Computed values

r²SCAN predicts that N solute at the Σ7(321)[-111] STGB of fcc Ir (one solute atom per 0.83 nm²) (remark: not checked against measurements) has an interstitial-solute surface segregation energy, bulk Ir reference, as-cleaved solute position (negative for favorable segregation) of -3.17 eV.